Calculated properties

Cs2Te in Pnma, #62, electrons in the conduction band | r²SCAN+SOC | Seebeck coefficient at 900 K (doping 1e+18 per cm³) -507 μV/K | Seebeck coefficient at 900 K (doping 1e+19 per cm³) -313 μV/K | Seebeck coefficient at 900 K (doping 1e+20 per cm³) -153 μV/K | Seebeck coefficient at 900 K (doping 1e+21 per cm³) -68 μV/K
ZrCoCa2O6 in P21/c, #14 | r²SCAN+U and PBEsol+U | static dielectric constant 25.1
Sn2Ba4O in P21/m, #11 | r²SCAN+SOC (remark: The undoped crystal's own electrons and holes change the coefficient by 10 μV/K or more up to 10²⁰ per cm³ at 300 K, up to 10²⁰ at 600 K and up to 10²⁰ at 900 K, and the second set's often at heavier doping and lower temperature too. Those values, of which some even have their sign reversed, hang on the overlap, and on giving electrons and holes the same relaxation time. r2SCAN can close a real gap. HSE06 gives these bands no gap) | undoped carriers of each sign (300 K) 4.9e+19 per cm³ | undoped carriers of each sign (600 K) 1.2e+20 per cm³ | undoped carriers of each sign (900 K) 2.1e+20 per cm³
Mg3Cs4H10 in Cmce, #64, electrons in the conduction band | r²SCAN+SOC | highest power factor over relaxation time (300 K) 7.0 ×10¹⁰ W/(m K² s) | highest power factor over relaxation time (600 K) 21 ×10¹⁰ W/(m K² s) | highest power factor over relaxation time (900 K) 32 ×10¹⁰ W/(m K² s)
antiperovskite Ca3SnO in Pm-3m, holes | r²SCAN+SOC (remark: The undoped crystal's own electrons and holes change the coefficient by 10 μV/K or more up to 10¹⁸ per cm³ at 300 K, up to 10¹⁹ at 600 K and up to 10¹⁹ at 900 K, and the second set's often at heavier doping and lower temperature too. Those values hang on the gap, and on giving electrons and holes the same relaxation time. r2SCAN usually makes a gap too narrow. HSE06 gives these bands a gap of 0.23 eV) | Seebeck coefficient at 900 K (doping 1e+18 per cm³) 9 μV/K | Seebeck coefficient at 900 K (doping 1e+19 per cm³) 61 μV/K | Seebeck coefficient at 900 K (doping 1e+20 per cm³) 126 μV/K
SnPdS3 in C2/m, #12, electrons in the conduction band | r²SCAN+SOC | Seebeck coefficient at 300 K (doping 1e+18 per cm³) -470 μV/K | Seebeck coefficient at 300 K (doping 1e+19 per cm³) -275 μV/K | Seebeck coefficient at 300 K (doping 1e+20 per cm³) -110 μV/K | Seebeck coefficient at 300 K (doping 1e+21 per cm³) -44 μV/K
AgMnF4 in P21/c | r²SCAN+U | rms displacement along one axis at 0 K (Ag) 0.054 Å | rms displacement along one axis at 0 K (Mn) 0.042 Å | rms displacement along one axis at 0 K (F) 0.068 Å
Na2AuBi in Cmcm | r²SCAN and r²SCAN+rVV10 | highest polar longitudinal frequency 189 cm-1
BaSrCu2O4 in Amm2 | r2SCAN meta-GGA | rms displacement along one axis at 298 K (Ba) 0.081 Å | rms displacement along one axis at 298 K (Sr) 0.091 Å | rms displacement along one axis at 298 K (Cu) 0.082 Å | rms displacement along one axis at 298 K (O) 0.100 Å
InBiAg2S4 in Pmn21, #31 | r²SCAN+rVV10 | mean phonon frequency (Ag) 67 cm-1 | mean phonon frequency (Bi) 75 cm-1 | mean phonon frequency (In) 123 cm-1 | mean phonon frequency (S) 228 cm-1
ZnBeSi2P4 in I-4, #82, temperature: 600 K | r2SCAN meta-GGA | median free path (heat carriers) 190 nm | median speed (heat carriers) 3.9 km/s | median lifetime (heat carriers) 41 ps
Y2Cu2O5 in C2/m | r²SCAN and HSE06 | electronic permittivity 4.68 | ionic permittivity 11.2 | refractive index 2.16 | birefringence 0.431 | reflectance below the gap 0.135 | electronic polarisability 14.4 Å³ per formula unit
IrP3O9 in P-1, #2 | r2SCAN meta-GGA | rms displacement at 298 K (Ir, a) 0.068 Å | rms displacement at 298 K (Ir, b) 0.075 Å | rms displacement at 298 K (Ir, c) 0.069 Å | rms displacement at 298 K (P, a) 0.080 Å | rms displacement at 298 K (P, b) 0.076 Å | rms displacement at 298 K (P, c) 0.080 Å
VCrMnSe4 in Cm, #8 | r2SCAN meta-GGA (remark: without LO-TO splitting) | highest zone-center phonon frequency 266 cm⁻¹
RbIn(SeO3)2 in Pnma | r2SCAN meta-GGA (remark: without LO-TO splitting) | highest zone-center phonon frequency 846 cm⁻¹
KSnSO4F in P-1, #2 | r2SCAN meta-GGA | electronic permittivity 2.73 | ionic permittivity 9.93 | refractive index 1.65 | birefringence 0.104 | reflectance below the gap 0.061 | electronic polarisability 11.6 Å³ per formula unit